Li$_5$Al$_3$Si$_2$P$_2$ in P$\bar{4}$m2, tetragonal
functional: HSE
calculated band gap: 0.9 eV

Sn$_2$SbTe in P4/mmm, tetragonal
functional: GGA-PBEsol
formation energy per atom: -0.1 eV/atom

Sr$_2$NCl in R$\bar{3}$m, rhombohedral
functional: r2SCAN with independent particles and HSE06's gap
IPA optical dielectric constant: 4.20
Abbe number (ν$_d$): 11.6
spread in the absorption edge across light polarizations: 0.02 eV
maximum theoretical power conversion efficiency (PCE) of a solar absorber layer 500 nm thick: 5.2 %
abs. coeff. (589 nm): 0.00 per μm

La$_3$HfBi$_5$ in P6$_3$/mcm, hexagonal
functional: r2SCAN+rVV10
crystallographic density D$_x$: 10.04 g cm⁻³
energy relative to competing phases: -50 meV per atom
E$_{coh}$: 4.56 eV/atom
electronic density of states at the Fermi level N(E$_F$): 0.34 per eV per atom

cubic Laves phase ThOs$_2$
functional: phonons alone in PBEsol, at 300 K
electron mean free path λ (300 K): 2.7 nm

KMn2AsS in I4mm
functional: r²SCAN
maximum on-site magnetic moment: 3.90 μB
magnetization: 0.00 T
ferromagnetic stabilization energy relative to the lowest competing magnetic order: -498 meV per magnetic atom

CsLaO$_2$ in R$\bar{3}$m, rhombohedral
functional: HSE
calculated band gap: 4.0 eV

KLi$_3$P in P$\bar{3}$m1, trigonal
functional: r²SCAN
magnetic moment per atom: 0.0 μB/atom

KW4O8 in I4/m
functional: r2SCAN, from the Fermi surface
average unscreened plasma frequency: 1.70 eV

CsSnVO4 in P-3m1
functional: r2SCAN+rVV10
crystallographic density D$_x$: 3.93 g cm⁻³
E$_{coh}$: 5.16 eV/atom

δ-TaN in Fm$\bar{3}$m, cubic
functional: r²SCAN
plasmonic figure of merit −ε′/ε″ at 633 nm: 4.88
power reflection coefficient at 633 nm: 93 %

Li$_6$Pt$_7$Al$_{16}$ in Fm$\bar{3}$m, cubic
functional: r²SCAN
hyperbolic bandwidth: 0.00 eV
chroma √(a*² + b*²): 7
color coordinate L*: 68
color coordinate a*: -6
CIELAB b*: 5
lowest plasma energy ħω_p over all polarisations: 3.84 eV